1. hexagonal Pr2Rh3Ir3B4 (#191), pair: Ir Rh: PET-OMat, in a cluster expansion on structures that the potential relaxed and DFT didn't (remark: not scaled to DFT) share of antisites at 1000 K by a learned potential's cluster expansion, scaled to DFT 50 %, ordering energy by a learned potential's cluster expansion, scaled to DFT 0.0 meV per atom